BEEF-vdW on rescaled rev-vdW-DF2 geometries run on N/Ir(100), N at 1.7 at./nm², strongest binding site (remark: the same calculation in rev-vdW-DF2 missed its lab check on pure metals; the real surface reconstructs, unlike this one) finished: E_ad of N with μ_N = E(NH₃) − (3/2) E(H₂) (gas-phase molecules, negative if exothermic) = 0.88 eV
r2SCAN+rVV10 run on AlCl3 adsorbed on chlorinated monoclinic HfO2(-111), with 2.3 terminal Cl and 6.9 bridging Cl per nm², coverage 0.76 per nm², intact (remark: not checked against measurements) finished: adsorption energy referenced to half a gas-phase Al₂Cl₆ molecule = -0.29 eV
HSE06-D3(BJ)//r2SCAN+rVV10 run on clean Si(001)-2×1, with its top layer of Ge, reaction InCH3(g) → InCH3* (adsorption of a growth species), 2.36 nm² surface cell (remark: not checked against measurements) finished: adsorption energy (negative if bound) = -2.14 eV
HSE06-D3//r2SCAN+rVV10 run on AlMe3 adsorbed on amorphous Si3N4 with 4.3 NH2 and 4.3 NH per nm², coverage 0.86 per nm², intact (remark: not checked against measurements; one small patch, and a learned potential made the glass; the surface is metastable, as it has a lower form) finished: E_ads (vs. ½ Al2Me6) = -1.26 eV
RPBE-D3(0) on r2SCAN+rVV10 geometries run on one CO molecule on free-standing pristine graphene (remark: r2SCAN+rVV10 missed its lab check on the few such cases measured) finished: physisorption energy (negative if bound) = -0.127 eV
RPBE-D3(0) on r2SCAN+rVV10 geometries run on one Xe atom on free-standing graphene with a six-atom hole (one ring) whose 6 rim atoms each carry one H (remark: r2SCAN+rVV10 missed its lab check on the few such cases measured) finished: physisorption energy (negative if bound) = -0.182 eV
rev-vdW-DF2//r2SCAN+rVV10 run on AlMe2Cl adsorbed on fluorinated bixbyite Y2O3(111), with 3.1 bridging F per nm², coverage 0.52 per nm², intact (remark: not checked against measurements) finished: adsorption energy relative to ½ [AlMe2Cl]2 = -2.00 eV
HSE06-D3(BJ)//r2SCAN+rVV10 run on clean silicon (001) surface with a 2×1 reconstruction, reaction As4(g) → As4* (adsorption of a growth species), surface cell area 2.36 nm² (remark: not checked against measurements) finished: energy change on adsorption ΔE = -1.66 eV
rev-vdW-DF2//r2SCAN+rVV10 run on AlMe3 adsorbed on hydroxylated β-Ga2O3(010), with 5.8 terminal OH and 5.8 bridging OH per nm², non-dissociative adsorption, θ = 0.73 nm⁻² (remark: not checked against measurements; at best metastable, as a reacted form is lower in r2SCAN+rVV10) finished: E_ads (vs. ½ Al2Me6) = -0.87 eV
RPBE//r2SCAN+rVV10 run on clean GaP(001)-2×4 with mixed dimers, reaction P2(g) → P2* (adsorption of a growth species), 2.36 nm² cell (remark: not checked against measurements; a bond of the slab itself opens) finished: adsorption energy (negative if bound) = -2.40 eV
rev-vdW-DF2//r2SCAN+rVV10 run on AlMe2Cl adsorbed on hydroxylated monoclinic ZrO2(001), with 7.5 bridging OH per nm², coverage 0.93 per nm², intact (remark: not checked against measurements) finished: adsorption energy relative to ½ [AlMe2Cl]2 = -1.24 eV
HSE06-D3//r2SCAN+rVV10 run on AlMe2Cl adsorbed on a free monolayer of WS2, non-dissociative adsorption, θ = 0.72 nm⁻² (remark: not checked against measurements) finished: adsorption energy relative to ½ [AlMe2Cl]2 = -0.15 eV